formula & space group & functional & result & measured \\
\hline
triclinic RbSb$_2$S$_4$ & P$\bar{1}$ & r2SCAN+rVV10 shifted to the HSE06 gap & RI at 589 nm (vibration direction 18° from a) 2.79; refractive index at 589 nm at 28° to the c axis 3.20; refractive index at 589 nm in a direction 20° from the b axis 3.24 & - \\
BaCl2·2H2O & P21/c & r2SCAN shifted to the HSE06 gap & RI at 589 nm (vibration direction 11° from a) 1.67; index of refraction for b-polarized light (589 nm) 1.68; refractive index at 589 nm at 32° to the c axis 1.70 & refractive index = 1.646 (monoclinic) \\
K3Pr2HoO6 & C2/m & r2SCAN shifted to the HSE06 gap & refractive index at 589 nm normal to the ab plane 1.80; refractive index along the a axis at 589 nm 1.90; index of refraction for b-polarized light (589 nm) 1.90 & - \\
monoclinic WO(Se$_2$O$_5$)(SeO$_3$) & Cc & r2SCAN+rVV10 shifted to the HSE06 gap & RI at 589 nm (vibration direction 11° from a) 2.08; index of refraction for b-polarized light (589 nm) 2.08; refractive index at 589 nm at 37° to the c axis 2.25 & - \\
orthorhombic KY(BH$_4$)$_4$ & Cmcm & r2SCAN shifted to the HSE06 gap & refractive index along the a axis at 589 nm 1.56; index of refraction for b-polarized light (589 nm) 1.56; refractive index n$_c$ at 589 nm 1.57 & - \\
monoclinic Mn$_2$Ti$_3$O$_8$ & C2/m & r2SCAN+U shifted to the HSE06 gap & n(589 nm) nearly ⊥ bc 2.22; index of refraction for b-polarized light (589 nm) 2.32; refractive index at 589 nm at 8° to the c axis 2.35 & - \\
monoclinic RbAgYF$_5$ & C2/c & r2SCAN shifted to the HSE06 gap & refractive index at 589 nm at 15° to the c axis 1.47; RI at 589 nm (vibration direction 27° from a) 1.49; index of refraction for b-polarized light (589 nm) 1.49 & - \\
monoclinic KLiPbF$_4$ & P2$_1$/m & r2SCAN shifted to the HSE06 gap with spin–orbit coupling & index of refraction for b-polarized light (589 nm) 1.62; n(589 nm) nearly ⊥ ab 1.64; RI at 589 nm (vibration direction 5° from a) 1.65 & - \\
tetragonal FrMg$_4$Bi$_2$Sb & P4/mmm & r2SCAN shifted to the HSE06 gap with spin–orbit coupling & n$_o$(589 nm) 3.94; refractive index n$_c$ at 589 nm 3.91 & - \\
monoclinic CsKNbSe$_2$S & C2/m & r2SCAN+rVV10 shifted to the HSE06 gap & index of refraction for b-polarized light (589 nm) 2.16; refractive index at 589 nm at 25° to the c axis 2.38; RI at 589 nm (vibration direction 14° from a) 2.42 & - \\
triclinic Zn$_2$B$_2$O$_5$ & P$\bar{1}$ & r2SCAN shifted to the HSE06 gap & RI at 589 nm (vibration direction 33° from a) 1.71; refractive index at 589 nm in a direction 45° from the b axis 1.77; refractive index at 589 nm at 51° to the c axis 1.79 & - \\
Na2AgCuF8 & P-1 & r2SCAN shifted to the HSE06 gap & refractive index at 589 nm at 49° to the c axis 1.39; RI at 589 nm (vibration direction 42° from a) 1.74; refractive index at 589 nm at 41° to the c axis 1.77 & - \\
orthorhombic Ba$_4$InReO$_8$ & Cmmm & r2SCAN shifted to the HSE06 gap & refractive index along the a axis at 589 nm 2.10; index of refraction for b-polarized light (589 nm) 2.14; refractive index n$_c$ at 589 nm 2.09 & - \\
triclinic Li$_2$AgHgF$_8$ & P$\bar{1}$ & r2SCAN shifted to the HSE06 gap & refractive index at 589 nm at 49° to the c axis 1.51; refractive index at 589 nm at 41° to the c axis 2.12; refractive index at 589 nm in a direction 46° from the b axis 4.06 & - \\
C15H12Cl2O2 & P-1 & r2SCAN+rVV10 shifted to the HSE06 gap & refractive index at 589 nm in a direction 56° from the b axis 1.56; RI at 589 nm (vibration direction 27° from a) 1.89; refractive index at 589 nm at 42° to the c axis 1.97 & - \\
monoclinic Ra$_2$Cu(PO$_4$)$_2$ & C2/m & r2SCAN shifted to the HSE06 gap & refractive index at 589 nm at 11° to the c axis 1.61; RI at 589 nm (vibration direction 27° from a) 1.66; index of refraction for b-polarized light (589 nm) 1.69 & - \\
RbSnSe2S & No. 2 & r2SCAN+rVV10 shifted to the HSE06 gap & refractive index at 589 nm in a direction 3° from the b axis 2.42; RI at 589 nm (vibration direction 18° from a) 2.68; n(589 nm) nearly ⊥ ab 2.93 & - \\
monoclinic K$_3$LiNiO$_4$ & C2/c & r2SCAN+U shifted to the HSE06 gap & RI at 589 nm (vibration direction 49° from a) 1.20; refractive index at 589 nm at 34° to the c axis 1.58; index of refraction for b-polarized light (589 nm) 1.89 & - \\
monoclinic Rb$_3$InO$_3$ & C2/m & r2SCAN shifted to the HSE06 gap & RI at 589 nm (vibration direction 37° from a) 1.74; index of refraction for b-polarized light (589 nm) 1.79; refractive index at 589 nm at 48° to the c axis 1.80 & - \\
monoclinic Ba$_4$GaNbO$_8$ & P2$_1$/c & r2SCAN shifted to the HSE06 gap & refractive index along the a axis at 589 nm 1.98; index of refraction for b-polarized light (589 nm) 2.00; refractive index at 589 nm normal to the ab plane 2.01 & - \\
monoclinic Ca$_2$Mg$_2$Bi$_3$ & C2/m & r2SCAN+rVV10 shifted to the HSE06 gap & RI at 589 nm (vibration direction 59° from a) 3.79; index of refraction for b-polarized light (589 nm) 3.94; refractive index at 589 nm at 23° to the c axis 4.23 & - \\
tetragonal Tl$_2$CaF$_4$ & I4/mmm & r2SCAN shifted to the HSE06 gap & n$_o$(589 nm) 1.80; refractive index n$_c$ at 589 nm 1.81 & - \\
rhombohedral Sr$_3$NiRhO$_6$ & R$\bar{3}$c & r2SCAN+U shifted to the HSE06 gap & n$_o$(589 nm) 1.56; refractive index n$_c$ at 589 nm 0.26 & - \\
BiNiSbO6 & P42nm & r2SCAN+U shifted to the HSE06 gap & n$_o$(589 nm) 2.51; refractive index n$_c$ at 589 nm 2.48 & - \\